Calculated properties

1. Ta2Nb (P-3m1, no. 164), (10-10) facet, 12.0 Å thick film: r²SCAN surface energy per unit area 2.9 J/m^2
2. CaBi2HfO6 (R3, no. 146), Ge replacing Bi (GeBi) (site 2 of 2), 1 of 6 replaced: HSEsol computed largest Eg near the Fermi energy 1.792 eV, computed HOMO-LUMO energy gap ΔEHL 1.531 eV, M_tot per cell 1 μB, maximum site-projected spin moment 0.356 μB
3. AlPSiS (P3m1, no. 156): LDA enthalpy of formation -0.5 eV per atom
4. 2H-NbS2, La replacing Nb (LaNb), 1 of 8 replaced: MS-B86bl density of states N(E) averaged over approximately EF ± 0.4 eV 0.573 states/eV per atom
5. TiPtO4 (I4_1md, no. 109), P replacing O (PO) (next to 2 Pt and 1 Ti), 1 of 24 replaced: LDA (remark: doubtful: the moment doesn't fit the electron count, so bands are partly filled on this k-mesh) M_tot per cell 0.777 μB, maximum site-projected spin moment 0.343 μB
6. InGa4P5 (R3m), (11-20) surface, 7.8 Å film: HSE ionization potential (IP) 5.8 eV
7. Zr3Nb2MoN6 (P-6m2), V substituting for Nb, 1 in 8: r2SCAN+SOC (remark: doubtful: it includes the strain energy of another functional's geometry) substitutional energy 0.8 eV
8. Hf3Zr2TiN6 (P-3m1): HSEsol density of states N(E) averaged over approximately EF ± 0.4 eV 0.270 states/eV per atom